Calculated properties

crystal	space group	case	functional	remark	result
monoclinic Mg<sub>4</sub>NiO<sub>5</sub>	C2/m	-	r2SCAN+U	-	formation energy -2.7 eV atom⁻¹
SrPt2Ge2	I4/mmm	(102) surface	DFT-r2SCAN	-	surface formation energy 0.8 J m⁻²
tetragonal Sc<sub>4</sub>SbTe<sub>3</sub>	I4/mmm	-	r2SCAN+rVV10	-	net magnetization 0.0 μB/atom
trigonal Ga<sub>9</sub>ON<sub>7</sub>	P3m1	-	r2SCAN, for the best-conducting or the mean polarisation	above a zero of ε1 at 1.19 eV that is too damped to count	lowest plasmon energy for the electric field along the most conductive direction or averaged over directions 18.36 eV
tetragonal Na<sub>5</sub>Li<sub>2</sub>Te<sub>2</sub>	P4/nmm	-	DFT-r2SCAN	-	net magnetization 0.0 μB/atom
trigonal MgCd<sub>2</sub>P<sub>2</sub>	P-3m1	-	r2SCAN+rVV10	-	net magnetization 0.0 μB/atom
tetragonal GeSe<sub>2</sub>	P4<sub>2</sub>/nmc	-	r2SCAN+rVV10	-	net magnetization 0.0 μB/atom
α-ThSi<sub>2</sub>(1 0 3) slab	-	-	DFT-r2SCAN	-	surface formation energy 0.9 J m⁻²
TlAsS2	Cc	-	DFT-r2SCAN	-	shear modulus G 9 GPa; elastic modulus (E) 22 GPa
orthorhombic AcAlN<sub>2</sub>	P2<sub>1</sub>2<sub>1</sub>2<sub>1</sub>	-	DFT-r2SCAN	-	formation energy -1.4 eV atom⁻¹
monoclinic Lu<sub>2</sub>Sc<sub>4</sub>SiS<sub>5</sub>	C2/m	-	DFT-r2SCAN	-	volume 19 A^3/atom
tetragonal Ba<sub>4</sub>SrO<sub>4</sub>(1 1 4) slab	I4mm	-	DFT-r2SCAN	-	surface formation energy 0.3 J m⁻²
orthorhombic Li<sub>2</sub>H	Pbcn	-	r2SCAN+rVV10	-	polarised reflectance contrast ΔR at 1550 nm 36 points
1T-HfSe2	P-3m1	-	vdW-DF-cx	-	formation energy -1.3 eV atom⁻¹
monoclinic CsAgIn<sub>2</sub>Te<sub>4</sub>	C2/c	-	DFT-r2SCAN	-	density ρ 5.18 g cm⁻³; energy above the lowest-energy combination of other phases 1 meV per atom; cohesive energy 2.84 eV atom⁻¹
orthorhombic HfZrNbAl	Amm2	-	DFT-r2SCAN	-	shear modulus G 46 GPa; elastic modulus (E) 122 GPa